{"compound": "Ni4Ge3As", "space_group": "Pm, monoclinic", "method": "GGA-PBEsol", "elastic shear modulus [GPa]": 58, "elastic modulus (E) [GPa]": 153}
{"compound": "Al2Cd15Ca2Si6O32", "space_group": "P-1, triclinic", "method": "r²SCAN", "formation energy per atom [eV/atom]": -2.15}
{"compound": "zirconium titanium nitride Zr2Ti3N6", "space_group": "C2/m, monoclinic", "method": "r²SCAN", "V/N [Å³/atom]": 11.2}
{"compound": "calcium lanthanum nitride Ca2LaN2", "space_group": "R-3m, rhombohedral", "method": "r2SCAN+rVV10", "net magnetization [μB per atom]": 0.00}
{"compound": "MnVO2", "space_group": "R-3m", "system": "(0001) surface", "method": "r2SCAN+U", "surface energy γ [J m⁻²]": 1.45}
{"compound": "B1 MgO", "method": "DD-r2SCANH", "DD-r²SCANH Eg(min. direct) − Eg(fundamental) [eV]": 0.00}
{"compound": "gallium molybdenum sulfide Ga3Mo2S7", "space_group": "P-6, hexagonal", "method": "HSE06 with spin-orbit coupling", "Eg^dir − Eg (HSE06+SOC) [eV]": 0.24}
{"compound": "potassium niobium molybdenum oxide K2Nb2MoO6", "space_group": "Amm2, orthorhombic", "system": "interstitial hydrogen", "method": "the study of a defect (r2SCAN, against HSE06's band edges)", "formation energy of the defect with the Fermi level at mid-gap, under growth conditions that favour it [eV]": 2.31}
{"compound": "orthorhombic SnSrO3(110) surface", "space_group": "Pnma, orthorhombic", "method": "r²SCAN", "surface energy γ [J m⁻²]": 1.34}
{"compound": "TlGa9O10H10F20", "space_group": "P-1, triclinic", "system": "gap: G0W0, wavelength: 589, thickness: 500", "method": "r2SCAN with independent particles and G0W0's gap, at long wavelengths", "n(0) (IPA)": 1.52, "IPA birefringence Δn(0) in the static limit": 0.041}
{"compound": "scandium tin oxide Sc2SnO5", "space_group": "Pnnm, orthorhombic", "system": "(110)-oriented surface", "method": "r²SCAN", "E_vac − E_VBM [eV]": 7.21}
{"compound": "In2CdGeN4", "space_group": "I-42m, tetragonal", "method": "r²SCAN", "crystal density [g/cm³]": 6.83, "energy above the lowest-energy combination of other phases [meV/atom]": 16, "atomization energy per atom [eV/atom]": 3.70}
{"compound": "W3TeS5", "space_group": "P321, trigonal", "method": "r²SCAN", "high-frequency dielectric constant ε∞ (r2SCAN)": 11.26}
{"compound": "TiGeF6", "space_group": "P-1, triclinic", "method": "HSE", "computed bandgap [eV]": 4.76}
{"compound": "aluminum iridium chloride AlIrCl6", "space_group": "P2/c, monoclinic", "method": "HSE", "computed lowest direct bandgap [eV]": 3.79, "computed fundamental gap including spin–orbit effects [eV]": 3.62}
{"compound": "radium barium oxide RaBa3O4", "space_group": "Pm-3m, cubic", "system": "(110)-oriented surface", "method": "LDA", "surface energy γ [J m⁻²]": 0.58}
{"compound": "Sc5CdLu5SiO18(010) surface", "space_group": "Pc, monoclinic", "method": "r²SCAN", "surface energy γ [J m⁻²]": 1.64}
{"compound": "CdLiNaSiSe4", "space_group": "Pc, monoclinic", "method": "r2SCAN+rVV10", "formation energy per atom [eV/atom]": -0.91}
{"compound": "Bi4Sn2Ti12KSb8", "space_group": "Pmm2, orthorhombic", "method": "r2SCAN+rVV10", "crystal elongation from the Wulff construction": 1, "flatness of the equilibrium crystal habit": 3.19, "proportion of the equilibrium particle surface occupied by the dominant facet type [%]": 60, "mean specific surface energy of the Wulff polyhedron [J m⁻²]": 0.57, "formation energy E_f of 5 nm NPs [eV/atom]": -0.254, "Wulff shape sphericity Ψ": 0.73}
{"compound": "orthorhombic perovskite InNdO3", "method": "HSE", "remark": "without spin-orbit coupling", "electron complexity factor (HSE06)": 1, "HSE06 electron effective mass along the lightest direction [m₀]": 0.37, "HSE06 electron effective mass along the heaviest direction [m₀]": 0.43, "min[E_CB2(k) − E_CB1(k)] for k near the CBM (HSE06) [eV]": 2.24, "assured Fermi surface complexity factor for electrons from HSE06": 1, "assured conduction-band density of states effective mass at the HSE06 level [m₀]": 0.39}
{"compound": "holmium zirconium osmium silicide Ho2ZrOs2Si3", "space_group": "Cmcm, orthorhombic", "method": "r²SCAN", "K0 [GPa]": 142}
{"compound": "CdSc4HfAs6O24", "space_group": "Imm2, orthorhombic", "method": "r²SCAN", "elastic shear modulus [GPa]": 71, "elastic modulus (E) [GPa]": 186}
{"compound": "Pb2CaO2Br2", "space_group": "C2/m, monoclinic", "method": "r2SCAN+rVV10", "formation energy per atom [eV/atom]": -1.80}
{"compound": "Rb-Rh-In-Sn compound Rb3Rh9In3Sn8", "space_group": "P-6m2, hexagonal", "method": "r2SCAN+rVV10", "crystal density [g/cm³]": 7.14, "energy above the lowest-energy combination of other phases [meV/atom]": 68, "atomization energy per atom [eV/atom]": 4.34, "D(EF) [per eV per atom]": 0.83}